When Ca$_2$Au$_3$Zn [No. 25] is calculated with r²SCAN, the states at the Fermi level is 0.46 per eV per atom.